First-principles data

- Ni3Cu2Ge2 [R-3m, #166], neutral Cu vacancy, 28-atom simulation cell: r2SCAN+rVV10 density of states within about 0.4 eV of the Fermi level 0.483 states/eV per atom
- AuCs2H5 (100) surface [I4mm, #107], 6.2 Å slab: WC ionization potential 3.13 eV
- BaSrAl4O8 [P-31m], neutral Sr interstitial, 42-atom cell, from the pure elements: DFT-PBEsol formation energy 4.54 eV
- HP3-silicon disulfide, Au substituting for Si, 1 of 8 replaced: r2SCAN+rVV10 net spin moment of the cell 1 μB, largest spin moment on one atom 0.134 μB
- GaIn3Zr12 [P4/mmm, #123], neutral Zr vacancy (site 2 of 5), pure-element reservoirs, 32-atom supercell: MACE-MPA-0 (machine-learned potential) formation energy 1.55 eV
- Ga2In5CdAs6Sb2 [Cm, #8], distant dopant pair: hybrid DFT (HSE06) computed gap between filled and empty levels 0.000 eV
- LaFeSi2 [Cmcm]: optB88-vdW density of states within about 0.2 eV of the Fermi level 0.547 states/eV per atom
- Zn4Cd3Te7 [R3m, #160], neutral Cd vacancy (site 3 of 3), 42-atom simulation cell: DFT (LDA) computed widest gap near the Fermi level 0.512 eV, computed gap between filled and empty levels 0.000 eV